DFT results

monoclinic Cu2Ga2SiGeSe8 (C2); DFT (r2SCAN); ⟨d⟩ from the Ga site to its 4 NNs 2.430 Å